Simulation summary

r²SCAN run on cubic Zr6IrSn [Pm-3, cubic] finished: reflectivity at 450 nm = 60 %, reflectivity at 550 nm = 63 %, reflectivity at 633 nm = 70 %, reflectivity at 650 nm = 69 %
r2SCAN+rVV10 run on orthorhombic CsTa2S4 [Pnnm, orthorhombic] finished: ΔEf = -1.40 eV atom⁻¹
r²SCAN run on monoclinic TiNi2Pd6 [C2/m, monoclinic] finished: abs(CQ) for Ni = 7.19 MHz, highest nuclear quadrupole resonance frequency of nickel = 3.60 MHz
r²SCAN run on rhombohedral KRhSeS [R3m, rhombohedral] finished: density of states effective mass for electrons = 1.5 m0, effective density of states in the conduction band at 300 K = 4.7e+19 cm^-3, energy separation between the two lowest conduction bands = 0.99 eV, hole effective mass mh* = 1.5 m0, hole density-of-states effective mass = 5.8 m0, VB effective density of states at 300 K = 3.5e+20 cm^-3